Computed values

low-density amorphous structure of InGaZnO4 at 5.24 grams per cubic centimetre, Zn atom (with a share of the trapped electrons; neighbours O at 1.92, 1.93 and 2.37 Å; nearest metal Ga at 2.41 Å; 1.9 Å from the defect) at an O vacancy (charge 0; the missing O was bonded to 2 Ga and 1 Zn; nearest metals Ga at 1.7 Å, Ga at 1.8 Å, Zn at 1.9 Å, Zn at 2.9 Å and Zn at 3.6 Å) | HSE06 on r2SCAN geometries (remark: such values missed their lab check; a learned potential made the glass) | ⁶⁷Zn quadrupole coupling C_Q (eQV_zz/h): 34.8 MHz | electric field gradient asymmetry parameter: 0.20
SiHF3 adsorbed on the Si-terminated (10-11) surface of hexagonal MoSi2 | RPBE//rev-vdW-DF2 (remark: the same calculation in rev-vdW-DF2 missed its lab check) | binding energy to the surface (negative if bound): 0.07 eV | formation energy taking HF(g), SiH4(g) and H2(g) as reference states: -3.45 eV
In–P bond cleavage in InCl2(H2O)-PH2 (a cluster model of InP) by HBr in aqueous solution, 3 extra explicit H2O, [preassociated etchant] = 1 M, via initial coordination of the entering group to the metal | ωB97M-V/SMD//B3LYP-D4 (remark: this method missed its lab check; the change with temperature is unreliable; the metal has fewer neighbors than in many solids, so may react far more easily than its film; the metal may hold too few waters; ωB97M-V's barriers on metals are below measured ones) | ΔG‡(80 °C, largest rise from reactants or any earlier minimum): 47.5 kJ/mol | decadic logarithm of the Eyring–Polanyi rate per bond in s⁻¹ at 80 °C with the pre-formed etchant complex at 1 mol dm⁻³: 5.8
free-standing (010) slab of monoclinic (P21/c) ZrO2 with 6 cation layers, O → NH substitution, 1 per 27 Å² on each side | r2SCAN+rVV10 (remark: not checked against measurements; sensitive to the arrangement of H) | unsigned vacuum potential jump ΔV_vac between opposite faces: 0.00 eV | shift in bulk-based ionization potential from the bare-slab value (averaged over both surfaces): -1.09 eV
half-Heusler MgPtSb, monocrystalline with (111) top facet, current flow in the plane of that facet and normal to [10-1], zero surface specularity | r2SCAN + a Boltzmann size-effect model (remark: not checked against measurements; its bulk resistivity comes from a calculation that missed its lab check) | resistivity of a 5 nm wide square wire at 295 K: 33.6 uOhm cm | resistivity of a 10 nm wide square wire at 295 K: 22.4 uOhm cm | resistivity of a 20 nm wide square wire at 295 K: 16.8 uOhm cm
Mo(110) surface with a 1/2 ML (2×1) oxygen overlayer in threefold sites, Cl atom (bonded to Hf, and to 2 Mo of the surface) of intact adsorbed HfCl4, at a coverage of 0.89/nm² | PBEsol ΔSCF on r2SCAN+rVV10 geometries (remark: not checked against measurements; at best metastable, as a reacted form is lower) | Cl 2p3/2 binding energy shift relative to Cl bonded to Hf in gas-phase HfCl4 (work function of the adsorbate-free surface added): -2.02 eV
gaseous SH⁺, triplet, cation of: sulfanyl radical | r2SCAN-D4//ωB97X-D3(BJ) (remark: the singlet is spin-contaminated, so the true gap is probably about twice this) | electronic energy difference (singlet minus triplet): 0.41 eV
clean silicon (001) 2×1 surface with one antimony atom just beneath the site, reaction Si2H6(g) → Si2H5* + H* (dissociative adsorption) at the two atoms of one dimer (bare Si and bare Si), in-plane supercell area 2.36 nm² | HSE06-D3(BJ)//r2SCAN+rVV10 (remark: not checked against measurements; its electronic state is in doubt) | E_ads before reaction (negative = bound): -0.78 eV | energy of reaction, from isolated reactants to product: -2.58 eV | energy change from the separated reactants to the product, at the best site located: -2.85 eV
rock salt AlN with Sc on 16.7% of the cation sites, stress-free, one quasi-random Al40Sc8N48 cell | HSE06 on r2SCAN+rVV10 geometries (remark: the same calculation in r2SCAN+rVV10 missed its lab check) | energy referenced to the wurtzite polymorph: 171.0 meV per formula unit
RuF5 adsorbed on Ru(0001) | RPBE//rev-vdW-DF2 (remark: the same calculation in rev-vdW-DF2 missed its lab check) | binding energy to the surface (negative if bound): -2.82 eV | reaction energy of formation from solid ruthenium, gaseous HF and gaseous H2: 1.34 eV
gas-phase dissociation Sn(nBu)Cl2⁺ → Sn(nBu)Cl + Cl⁺ | ωB97M-V//ωB97X-D3(BJ) (remark: not checked against measurements) | dissociation energy (T = 0 K): 8.27 eV
gas-phase ion-pair formation e⁻ + BH2Ph → BHPh⁺ + H⁻ + e⁻ | B2GP-PLYP-D3(BJ)//ωB97X-D3(BJ) (remark: not checked against measurements) | thermochemical threshold Eth(0 K): 10.34 eV
a bilayer of MoSSe (Se-Mo-S from the bottom) on WSe2 in AbA CaC stacking, sites lettered from the bottom, anions in capitals, strained to a common lattice | rev-vdW-DF2 (remark: not checked against measurements; sensitive to the choice of valence shells) | total energy referenced to the AbA BcB-stacked structure: 0.43 meV per unit cell | distance from the top atomic plane of the lower layer to the bottom atomic plane of the upper layer: 3.197 Å
asymmetric tilt grain boundary in fcc Cu with tilt axis [110], θ = 78.6° and GB planes (0 0 1)/(-7 7 2) | r2SCAN + Landauer transport (remark: this method missed its lab check; a lower structure may exist; may depend on the cell's size) | resistance–area product (RA): 0.153 fΩ m² | ⟨R⟩ for electrons impinging from the (0 0 1) grain: 12.9 % | ⟨R⟩ for electrons impinging from the (-7 7 2) grain: 16.6 % | conductance per area from the Landauer formula: 0.9658 ×10¹⁵ S/m²
3C-SiC in F-43m, No. 216, Pd substitutional on Si (Pd_Si), q = +2, n_def = 1 × 10²⁰ cm⁻³, no scattering by free carriers | r2SCAN + T-matrix and Boltzmann transport (remark: this method missed its lab check on dopants that give free carriers; the defect's scattering is probably a little low) | mean inverse phonon lifetime at 2 THz from defect-induced force-constant changes alone: 0.12 ns⁻¹ | mean inverse phonon lifetime at 3 THz from defect-induced force-constant changes alone: 0.67 ns⁻¹ | mean inverse phonon lifetime at 4 THz from defect-induced force-constant changes alone: 2.4 ns⁻¹ | mean inverse phonon lifetime at 6 THz from defect-induced force-constant changes alone: 21 ns⁻¹ | mean inverse phonon lifetime at 8 THz from defect-induced force-constant changes alone: 140 ns⁻¹ | mean inverse phonon lifetime at 12 THz from defect-induced force-constant changes alone: 64 ns⁻¹
the reaction Ir(CH2CHCH2)3* + H* → Ir(CH2CHCH2)2* + CH3CHCH2* on Ir(211) | RPBE//rev-vdW-DF2 (remark: this method puts whole depositions too far uphill) | reaction energy at infinite separation of the adsorbed species: -1.01 eV
β-Si3N4 in P6_3/m, No. 176, Zr substitutional on Si (Zr_Si) | r2SCAN with HSE06 band edges (remark: less sure for a partly filled d or f shell; the host's gap may be too narrow) | (0/−) charge transition level above the VBM: 4.55 eV | (0/−) charge transition level below the CBM: 1.22 eV | (−/2−) charge transition level above the VBM: 5.20 eV | (−/2−) charge transition level below the CBM: 0.57 eV
polar orthorhombic (Pca21) HfO2 with Y on 6.25% of the cation sites, Ce on 3.12% of the cation sites and compensating vacancies on 1.56% of the O sites, stress-free, one quasi-random Hf29Y2CeO63 cell, uniform polarization reversal through the tetragonal structure | PBEsol (remark: not checked against measurements) | ferroelectric switching barrier: 60.2 meV per formula unit | end-point energy difference of the switching path (final minus initial) at fixed dopant arrangement: 25.5 meV per formula unit | ½ΔP on switching, c-axis component: 47.7 μC cm⁻²
gas-phase reaction BH2(OH) → BH + H2O | ωB97M(2)//PBE0-D3(BJ) (remark: not checked against measurements) | ΔH(298 K) of reaction: 492.6 kJ/mol
a free-standing (110) film of 10 cation layers cut from rock salt (Fm-3m) MgO, 2×2 cell, with 3 H2O taken up on each face per 50 Å² cell | PBEsol on r2SCAN+rVV10 geometries (remark: not checked against measurements) | energy relative to the bulk rock salt (Fm-3m) phase and free H2O at 0 K: 38.6 meV per cation
gas-phase reaction HfCl3(NiPr2) → HfCl3(NHiPr) + propene | ωB97M(2)//PBE0-D3(BJ) (remark: not checked against measurements) | HTS − H_reactants at 298 K, single step: 281.5 kJ/mol
Sn-doped antipolar o-Hf0.5Zr0.5O2 (Pbca) with Sn on 6.25% of cation sites and 1.56% of O sites vacant without charge compensation, cell and ions relaxed to zero stress, single Hf15Zr15Sn2O63 SQS cell | r2SCAN (remark: not checked against measurements) | relative energy (polar Pca2_1 phase = 0): -5.8 meV per formula unit
gas-phase dissociation PGMEA → CH3CHOC(O)CH3 + CH2OMe, parent molecule: 1-methoxy-2-propyl acetate | r2SCAN-D4//ωB97X-D3(BJ) (remark: not checked against measurements) | bond dissociation energy (BDE) at 0 K: 3.18 eV
HF attack on cluster-modeled low-k organosilicate (Si(OH)2F-CH3) in water with Si-C bond rupture, 3 extra explicit H2O, [etchant] = 1 M, associative pathway | B3LYP-D4/C-PCM (remark: this method missed its lab check) | Gibbs free energy at 25 °C of the upper point relative to the lower point (points taken from the ωB97M-V barrier): 166.6 kJ/mol
gaseous RhBr3⁻, quartet, anion of: rhodium tribromide | B2GP-PLYP-D3(BJ)//ωB97X-D3(BJ) (remark: a ground state's spin is unsure) | E_elec(S = 1/2) − E_elec(S = 3/2): 0.07 eV
amorphous In-Ga-Zn-O (In:Ga:Zn = 3:1:2), H atom (neighbours Zn at 1.73 Å (which has 4 O); nearest O at 2.24 and 2.44 Å) with the most spin in its sphere at interstitial H (charge 0; as H on metal; nearest metals Zn at 1.7 Å, In at 2.6 Å, In at 2.7 Å, Zn at 3.0 Å and Ga at 3.0 Å) | r2SCAN (remark: a learned potential made the glass; the structure isn't a minimum in HSE06; this form is never the stable one in HSE06) | isotropic hyperfine coupling a_iso(¹H): 1004 MHz | ¹H hyperfine coupling tensor principal component (smallest in magnitude): 1001 MHz | A_mid(¹H) (hyperfine principal value of intermediate magnitude): 1005 MHz | principal ¹H hyperfine coupling constant of greatest magnitude: 1006 MHz
Co at the coincidence interface of Ir(111) with Ti-terminated TiN(111), substituting for Ir 1.2 Å from the interface plane, one solute atom per 1.02 nm², matched at 16:13 surface cells, rotated by 13.9°, TiN strained by 0.8% and 0.8% | r2SCAN (remark: not checked against measurements; an idealized interface, with no sites tried inside the TiN) | ΔE_seg (bulk Ir substitutional reference, negative = exothermic segregation): 0.12 eV
antipolar orthorhombic (Pbca) ZrO2 with Yb on 12.5% of the cation sites and compensating vacancies on 3.12% of the O sites, stress-free, one quasi-random Zr28Yb4O62 cell | r2SCAN (remark: not checked against measurements) | relative energy (polar Pca2_1 phase = 0): -8.8 meV per formula unit
Si(100)-2×1 fully covered by H–Si–Si–OH dimers with the same orientation along the row, reaction O-[C3H9Si]* + MoO2Cl2 → O-MoOCl2(O[C3H9Si])* at a full inhibitor layer of (dimethylamino)trimethylsilane (bound by SiMe3(NMe2) + H* → SiC3H9* + C2H7N; 3.4 per nm²), in-plane cell area 1.18 nm² | r2SCAN+rVV10 | TS Si···O distance, shorter reacting contact: 1.69 Å | TS Si···O distance, longer reacting contact: 2.93 Å | Mo–O distance of the forming or breaking bond in the activated complex: 2.98 Å
SiO2(101) (α-cristobalite, single SiOH: 4.9 nm⁻²), O atom (bonded to C and Al; accepting 2 H bonds from O) of intact adsorbed AlMe2(OiPr), at a coverage of 0.61/nm² | PBEsol ΔSCF on r2SCAN+rVV10 geometries (remark: not checked against measurements) | BE(O 1s) − BE(O 1s of O bonded to C and Al in AlMe2(OiPr) gas): 0.06 eV
gas-phase reaction Al(CH3)3 + Si(OCH3)(OSiH3)3 → Al(CH3O)(CH3)2 + Si(CH3)(OSiH3)3, second reactant: a molecular model of a methoxy group; surface modeled: silica | ωB97X-D3(BJ) | bond length r(Al–C) (reactant 1, reacting bond): 1.96 Å | Mayer bond order in reactant 1 of the Al–C bond involved in the reaction: 1.05 | Al Hirshfeld charge (first reactant): 0.59 e | R_Si–O (reacting bond in reactant 2): 1.62 Å | Si-O Mayer BO (reacting bond, reactant 2): 1.24 | Hirshfeld charge q(Si) at the reaction centre of the second reactant: 0.6 e
reaction TaCl5(g) + 11 SiH2Cl2(g) → TaSi2(s) + 9 SiHCl3(g) + 13/2 H2(g) | ωB97M(2) with measured sublimation enthalpies and rev-vdW-DF2's formation energy of the solid (remark: the same calculation in ωB97M-V missed its lab check) | ΔH(298 K) of reaction: -2.40 eV